Calculated properties

The (100) surface of HfTiO4 (I-4m2) (3.9 Å film) was studied in DFT (PBEsol), where its mean distance to the nearest neighbour equals 1.886 Å, its distance between the film's outermost nuclei equals 3.218 Å and its shortest distance between two atoms equals 1.775 Å.
the (100) AgCo$_3$ surface (Pmmn, orthorhombic) (4.1 Å slab) was studied in DFT (PBEsol), where its mean distance to the nearest neighbour equals 2.395 Å, its distance between the film's outermost nuclei equals 2.791 Å and its shortest distance between two atoms equals 2.316 Å.
The (100) surface of Pt2GeSi (Pmma) (5.0 Å film) was studied in DFT (PBE), where its mean distance to the nearest neighbour equals 2.464 Å, its distance between the film's outermost nuclei equals 2.604 Å and its shortest distance between two atoms equals 2.446 Å.
Within DFT (PBE), the (010) surface of HfZrO4 (Cmmm) (13.8 Å film) is found to have a mean distance to the nearest neighbour of 2.026 Å, a distance between the film's outermost nuclei of 13.23 Å and a shortest distance between two atoms of 1.965 Å.